| formula | symmetry | method | result |
|---|---|---|---|
| AmMoO4 | C2/c | r2SCAN+U | bulk modulus 132 GPa |
| CsF5RbSb | Cmcm | r2SCAN shifted to the HSE06 gap | refractive index at long wavelengths 1.57; electronic permittivity 2.45; refractive index at 589 nm 1.58; birefringence at long wavelengths 0.054; birefringence at 589 nm 0.058; Abbe number 45 |
| Bi3AuO7 | C2221 | HSE06 | calculated least direct gap 0.05 eV; calculated band gap with spin-orbit coupling 0.10 eV; calculated least direct gap with spin-orbit coupling 0.10 eV |
| Br4Na2Pb | Cmmm | r2SCAN+rVV10 | field gradient Vzz (Na) 0.133 ×10²¹ V/m²; field gradient's asymmetry (Na) 0.18; quadrupole coupling size (Na) 0.334 MHz; highest NQR line (Na) 0.168 MHz; field gradient Vzz (Pb) 1.74 ×10²¹ V/m²; field gradient's asymmetry (Pb) 0.28 |
| Ge2NpPd2 | I4/mmm | r2SCAN | states at the Fermi level 0.52 per eV per atom |
| O25PV9 | I-4 | r2SCAN | nearest neighbours (P–O) 1.54 Å; nearest neighbours (V–O) 1.59 Å |
| Br6NaPuY | P-31c | r2SCAN+rVV10 | formation energy -1.93 eV/atom |
| Ag3La2Sn6 | Cmcm | r2SCAN | plasma frequency 2.59 eV; rms Fermi velocity 4.24 ×10⁵ m/s; resistivity times mean free path 34.0 ×10⁻¹⁶ Ω m²; lowest plasma frequency 2.36 eV; highest plasma frequency 2.81 eV; resistivity times mean free path along best axis 29.4 ×10⁻¹⁶ Ω m² |
| NbPTa2 | Cmcm | r2SCAN | quadrupole coupling size (Nb) 38.4 MHz; highest NQR line (Nb) 6.18 MHz; field gradient Vzz (P) 2.18 ×10²¹ V/m²; field gradient's asymmetry (P) 0.53 |
| At3Cs2K | P-3m1 | r2SCAN+rVV10 | field gradient Vzz (Cs) -1.75 ×10²¹ V/m²; field gradient's asymmetry (Cs) 0.00; quadrupole coupling size (Cs) 0.145 MHz; highest NQR line (Cs) 0.031 MHz; field gradient Vzz (K) 0.46 ×10²¹ V/m²; field gradient's asymmetry (K) 0.00 |
| CaCrF5 | P21/c | r2SCAN+U | effective density of valence states at 300 K 6.9e+20 per cm³; distance to the next valence band of its spin 0.00 eV; distance to the valence top of the other spin 2.06 eV |
| Cr2HgO7 | P32 | r2SCAN+rVV10 | shear modulus 15.0 GPa; Young's modulus 39.9 GPa; Poisson ratio 0.33; density 5.05 g/cm³; hydrostatic bulk modulus 32.9 GPa; universal anisotropy index 5.7 |